Simulation summary

Calculations on Cs2AgAuCl5F (space group Fmm2) with SevenNet-l3i5+D3(BJ) (machine-learned potential) yield an enthalpy of formation of -1.29 eV atom⁻¹.
With r2SCAN, we obtain for ZrTi2Co2Si3 (space group Cmcm) an average DOS within approximately ±0.4 eV of the Fermi level of 0.727 states/eV per atom and an excess enthalpy over a mechanical mixture of Cmcm Zr3Co2Si3 and Cmcm Ti3Co2Si3 of 11.48 meV per atom.
With r2SCAN, we obtain for Fe6Pd8CoNi (space group Cmmm) a calculated VBM–CBM gap of 0.00 eV.
With r2SCAN, we obtain for the Mo2CSi(11-20) surface (space group P-6m2) (4.4 Å thin film) a specific surface energy of 2.54 J/m².
Calculations on the (110) surface of SrHfPd2 (space group P4/mmm) (4.8 Å film) with r2SCAN yield a mean distance to the closest neighbouring atom of 2.742 Å, a film thickness (nucleus to nucleus) of 2.996 Å and a minimum interatomic distance of 2.543 Å.
Calculations on Cs substituting for Ba in Ba2LaTaO6 (space group C2/m) (1 in 8) with r2SCAN yield a length of lattice vector a of 10.60 Å, a lattice constant b of 6.120 Å, a c of 6.177 Å, an average distance from the dopant site to its 5 nearest neighbors of 3.059 Å and a per-atom volume change ΔV/V_0 of 0.963 %.
With HSE06, we obtain for Ti2V2AlN3 (space group P63/mmc) an average DOS within approximately ±0.4 eV of the Fermi level of 0.381 states/eV per atom.
Calculations on the (11-20) surface of Pb4CdSTe4 (space group R-3m) (4.4 Å film) with HSE06 yield a specific surface energy of 0.12 J/m².
With r2SCAN, we obtain for the neutral C vacancy (V_C) in Ti4C2AsSe (space group P-6m2) (simulation box of 32 atoms) a mean outward relaxation of the nearest neighbours around the defect of 0.086 Å and a maximum change in position of a host atom of 0.090 Å.
With vdW-DF, we obtain for Lu substituting for Ti (Lu_Ti) in 1T-titanium diselenide (space group P-3m1) (doped with 5.56% lutetium) an average DOS within approximately ±0.4 eV of the Fermi level of 0.300 states/eV per atom.
With r2SCAN, we obtain for the Hf2WGa2(100) surface (space group P4/mbm) (13.8 Å thin film) a mean distance to the closest neighbouring atom of 2.623 Å, a film thickness (nucleus to nucleus) of 12.62 Å and a minimum interatomic distance of 2.471 Å.
With r2SCAN, we obtain for LuMoN3 (space group R3c) an enthalpy of formation of -1.07 eV atom⁻¹.
Calculations on Ru substituting for Co (Ru_Co) (next to 2 Co, 4 Fe and 6 Pd) in Fe2Co3Pd3 (space group P-4m2) (1 out of 12) with BEEF-vdW yield an average DOS within approximately ±0.4 eV of the Fermi level of 0.868 states/eV per atom, a spin polarization near E_F of -49.07 %, a total magnetization of the cell of 46.16 μ_B and a maximum local spin moment of 3.010 μ_B.
Calculations on the neutral Sb vacancy (V_Sb) in Ta2NbSb (space group P42/mmc) (32 atoms per supercell, pure elements as reference) with HSE06 (remark: doubtful: it includes the strain energy of another functional's geometry) yield a formation enthalpy of 5.92 eV.
Calculations on Zr4TiN5 (space group I4/m) with HSE06 (remark: doubtful: it includes the strain energy of another functional's geometry) yield an enthalpy of formation of -1.80 eV atom⁻¹.
With vdW-DF, we obtain for the neutral Ir vacancy (V_Ir) in BaIr2Ga9 (space group P6/mmm) (simulation box of 24 atoms) an average DOS within approximately ±0.4 eV of the Fermi level of 0.342 states/eV per atom.